Calculated properties

Formula  Space group  System  Method  Remark  Result
Ca₄Nb₂O₉  P-3c1  -  DFT-r2SCAN  -  compression modulus 126 GPa
Sr₄Ta₂O₉  P-3c1  -  DFT-r2SCAN  -  ΔE_f -3.2 eV per atom
CsCl-type YAl(221) surface  -  -  DFT-r2SCAN  perhaps lowered by a distortion  surface energy 1.3 J m⁻²
BiGaTeO₆  P-31c  -  DFT-r2SCAN  -  shear modulus μ 70 GPa; modulus of elasticity 181 GPa
Pd₂InTe  P-6m2  wavelength: 633, thickness: 10  PBEsol, for the best-conducting or the mean polarisation  above a zero of ε1 at 1.63 eV that is too damped to count  lowest plasmon energy (best-conducting or mean polarization) 13.89 eV
BaH(OH)  Pnma  -  DFT-r2SCAN  -  shear modulus μ 25 GPa; modulus of elasticity 62 GPa
Hf₃GeO₈  P-43m  -  Boltzmann equation in r²SCAN  -  coherence fraction κ_C/(κ_P + κ_C) at room temperature from r2SCAN BTE calculations 5.79 %; max/min LTC anisotropy at room temperature (DFT-r2SCAN + BTE) 1.00; smallest principal value of the lattice thermal conductivity tensor at room temperature from the Boltzmann transport equation with r²SCAN 6.83 W/(m K); mean ratio of phonon line width to phonon frequency at room temperature (DFT-BTE, r2SCAN) 2.16 %; orientation-averaged phonon thermal conductivity at room temperature from r²SCAN Boltzmann transport calculations 6.83 W/(m K); r²SCAN κ_l,avg at room temperature and grain size d = 20 nm 3.03 W/(m K)
BeSiP₂  I-42d  -  PBEsol, with HSE06's band energies  -  acoustic phonon contribution to electron resistivity (to the nearest 5%) 35 %; electron transport relaxation time τ_e 110 fs; μ_e (best axis, full e–ph matrix elements) 570 cm² V⁻¹ s⁻¹; abs(S) at n_e = 10¹⁸ cm⁻³ (same model) 440 μV K⁻¹; HSE06 electron DOS effective mass 0.84 m₀; basal-plane electron mobility (tetragonal, trigonal or hexagonal crystal) 570 cm² V⁻¹ s⁻¹